Computed values

| Crystal | Space group | System | Method | Remark | Result |
|---|---|---|---|---|---|
| a-In–Ga–Zn–O with cation ratio In:Ga:Zn = 2:1:2 | - | In atom (bonded to 5 O and 1 H; to 5 O without the defect; 2.03 Å from the defect) at interstitial H (charge -1; as H on metal; nearest metals In at 1.8 Å, In at 2.0 Å, Zn at 2.4 Å, Zn at 2.7 Å and In at 3.2 Å) | r²SCAN | such values missed their lab check, which had only other elements; a learned potential made the glass; usually not the lowest form at this charge | ¹¹⁵In NMR quadrupolar coupling parameter C_Q -83 MHz; EFG tensor asymmetry 0.51 |
| Mo3Si | Pm-3n | Be on Si's site | r²SCAN | - | Bader charge on Be 0.83 e; magnetic moment on the Be atom 0 μ_B; trace of the relaxation volume tensor -2.4 Å3; d_min(Be-Mo) 2.71 angstrom |
| a-In–Ga–Zn–O with cation ratio In:Ga:Zn = 1:2:1 | - | In atom (bonded to 5 O at 2.08 to 2.32 Å), non-defective cell, melt-quench realization 5 | r²SCAN with semicore states | such values missed their lab check, which had only other elements; a learned potential made the glass; the sign means little, as η is near 1 | ¹¹⁵In NMR quadrupolar coupling parameter C_Q -216 MHz |
| Si40C44H60 model of a-SiC:H at 42 at% H | - | reaction Si-H + HBr → Si-Br + H2 of one molecule with one Si-H bond, for one typical 1.48 Å Si–H bond, with the attacked Si bonded to 1 H, 1 C and 2 Si, and the leaving H to 1 Si | transition-state theory on r²SCAN+rVV10 | not checked against measurements; the glass is a bond-switching model; other bonds change too; the highest of 2 saddles; the molecule is no longer intact at the start; a higher saddle may lie on the way; no tunnelling or back reaction | decadic logarithm of the kinetic prefactor in s⁻¹ with the zero-point vibrational term at 25 °C 13.0; log10 of the first-order rate constant in s⁻¹ at 400 °C for a molecule adjacent to the bond -1.9; decadic logarithm of the kinetic prefactor in s⁻¹ with the zero-point vibrational term at 400 °C 13.0; log10 of the first-order rate constant in s⁻¹ at 900 °C for a molecule adjacent to the bond 4.6; decadic logarithm of the kinetic prefactor in s⁻¹ with the zero-point vibrational term at 900 °C 13.1 |